{"compound": "tin-doped o-HfO₂ (Pbcn), dopant content 6.25% of cation sites", "system": "epitaxially strained to the (001) plane of the polar phase at -2% biaxial strain, in its own lowest-energy orientation, single Hf₃₀Sn₂O₆₄ SQS", "method": "DFT (LDA)", "remark": "not checked against measurements", "short lattice constant of the pseudocubic cell [Å]": 4.878, "pseudocubic lattice parameter b_pc, with a_pc ≤ b_pc ≤ c_pc [Å]": 5.082, "longest pseudocubic lattice constant [Å]": 5.668}
{"compound": "La:HfO₂ in the antipolar Pbca phase, 6.25 cation% La, with compensating V_O on 1.56% of O sites", "system": "epitaxially strained to the (001) plane of the polar phase at +1% biaxial strain, in its own lowest-energy orientation, single Hf₃₀La₂O₆₃ SQS", "method": "DFT-PBEsol", "remark": "not checked against measurements", "short lattice constant of the pseudocubic cell [Å]": 4.990, "pseudocubic lattice parameter b_pc, with a_pc ≤ b_pc ≤ c_pc [Å]": 5.094, "longest pseudocubic lattice constant [Å]": 5.312}